First-principles data

With DFT (r2SCAN), we obtain for a carbon interstitial defect in monoclinic HfO$_{2}$ [P2$_{1}$/c] (μ$_{tot}$(q = +4) = 0 μB, μ$_{tot}$(q = +3) = 1 μB, q = +4 in a metastable atomic configuration) (remark: one charge is never the lowest (negative U)) a configuration coordinate displacement ΔQ for the +4/+3 transition of 3.23 amu^½ Å and a largest atom displacement on changing charge state, +4/+3 of 0.40 angstrom.